Simulation summary

crystal & system & theory & remark & isotropic hyperfine coupling constant of ¹⁷⁷Hf [MHz] & ¹⁷⁷Hf dipolar HFC A$_{dip}$ (A∥ = A$_{iso}$ + 2A_dip) [MHz] \\
\hline
ferroelectric orthorhombic hafnium oxide & strontium substituting for hafnium (Sr$_{Hf}$), charge -1, spin 1/2, about C1 symmetry, nucleus: Hf with 7 O at 2.02 to 2.24 Å, 2.08 Å from the atom with the most spin & DD-PBE0 on HSE06 geometries & this charge is never the stable one; the electron may be partly the host's own; the isotropic part lacks core polarization & -24.5 & -0.80 \\